Compound  Case  Functional  Remark  Result
bare NiSi(010), in the setting Pnma, whose b is the shortest axis  surface Ni atom (bonded to 4 Si, and to Cl of the adsorbate; 0.1 Å above the adsorbate-free surface's top heavy atom) beside intact adsorbed BCl3, coverage 0.89 per nm²  PBEsol ΔSCF on r²SCAN+rVV10 geometries  its lab check passed, but had no case like this; the thin slab distorts; the surface is metastable, as it has a lower form; its calibration, in a metal, may not carry over; at best metastable, as a reacted form is lower  core-level Ni 2p3/2 binding energy (from the Fermi level, calibrated to one measured line) 852.86 eV
bare NiAl(110)  surface Ni atom (bonded to 6 Al and 4 Ni, and to Ti of the adsorbate; 0.1 Å below the adsorbate-free surface's top heavy atom) beside intact adsorbed TiBr4, coverage 1.08 per nm²  r²SCAN ΔSCF on r²SCAN+rVV10 geometries  its lab check passed, but had no case like this  core-level Ni 2p3/2 binding energy (from the Fermi level, calibrated to one measured line) 853.46 eV; core-level Ni 2p3/2 binding-energy shift (relative to the substrate's own line) 0.59 eV; initial-state part of the Ni 2p3/2 shift (relative to the substrate's own line) 0.68 eV; final-state (screening) part of the Ni 2p3/2 shift (relative to the substrate's own line) -0.09 eV